Computed values

## AlMe2Cl adsorbed on bare Ti(0001), coverage 0.84 per nm², intact
rev-vdW-DF2 results
remark: the program warned about an electronic state; at best metastable, as a reacted form is lower in r2SCAN+rVV10
shortest bond from adsorbate Al to surface Ti: 2.67 Å

## AlCpCl2 adsorbed on Al-terminated Al3Ti(110)
rev-vdW-DF2 results
shortest bond from adsorbate Al to surface Ti: 2.69 Å
shortest bond from adsorbate Al to surface Al: 2.83 Å
shortest bond from adsorbate Cl to surface Al: 2.41 Å
Al-C bond length within the adsorbate: 2.15 Å
longest C-C bond length within the adsorbate: 1.44 Å
Al-Cl bond length within the adsorbate: 2.40 Å

## AlClI2 adsorbed on Al-terminated γ-TiAl(110)
rev-vdW-DF2 results
shortest bond from adsorbate Al to surface Ti: 2.67 Å
shortest bond from adsorbate Al to surface Al: 2.79 Å
shortest bond from adsorbate Cl to surface Al: 2.37 Å
shortest bond from adsorbate I to surface Al: 2.90 Å
Al-Cl bond length within the adsorbate: 2.38 Å
longest Al-I bond length within the adsorbate: 2.73 Å